type-I clathrate Ba4Au3Ge20; r2SCAN meta-GGA; electrons per atom (filled shells, Ge 4p): 2.9; band centre from the Fermi level (filled shells, Ge 4p): -3.40 eV
C8H4Cl2N2 [C2/c]; HSE06 hybrid DFT; computed band gap: 3.40 eV
Br4 Cs1 Pa1 [C2/m]; r2SCAN+rVV10 shifted to the HSE06 gap; refractive index at long wavelengths: 1.91; electronic permittivity: 3.65; refractive index at 589 nm: 2.00; birefringence at long wavelengths: 0.188; birefringence at 589 nm: 0.017; onset of direct absorption at 1 per μm: 1.79 eV
Sn1 Ta1 V2 [P4/mmm]; r2SCAN meta-GGA; states at the Fermi level: 0.51 per eV per atom
Co1 Mn1 Ti1 V1 [F-43m]; r2SCAN meta-GGA; net moment: 0.27 μB/atom
Mn1 Rh1 S4 [P21/c]; HSE06 hybrid DFT; computed band gap: 0.71 eV
Zr3NbFe4 [P4/mmm]; r2SCAN meta-GGA; resistivity times mean free path along worst axis: 20.2 ×10⁻¹⁶ Ω m²
Sr4Cr3O10 [I4/mmm]; r2SCAN+U; net moment: 0.00 μB/atom
Ti6CP2 [C2/m]; r2SCAN meta-GGA; mean Bader basin volume (Ti): 11.9 Å³; mean Bader basin volume (C): 13.2 Å³; mean Bader basin volume (P): 20.9 Å³
Al1 Mn2 V1 [Fm-3m]; r2SCAN meta-GGA; bulk modulus: 107 GPa
Ac1 N3 U1 [Pm-3m]; r2SCAN meta-GGA; mean electron mass: 4.80 m_e
Ru1 V5 W4 [P4/mmm]; r2SCAN meta-GGA; states at Fermi level with spin-orbit coupling: 0.51 per eV per atom; cohesive energy with spin-orbit coupling: 6.12 eV/atom
C2H5N5 [P31]; r2SCAN+rVV10; distance to the next valence band: 0.00 eV
Al1 Mg3 Pd3 [R-3m]; r2SCAN meta-GGA; energy of formation: -0.65 eV/atom
NaSrInI4 [Imma]; r2SCAN+rVV10; computed least direct gap: 3.20 eV; computed band gap with spin-orbit coupling: 2.54 eV
cubic barium plutonate; r2SCAN meta-GGA; net moment: 0.00 μB/atom